Q: What does DFT (PBEsol) give for a (211)-oriented surface of Zr2N (space group P4_2/mnm)?
A: The workfunction is 3.22 eV.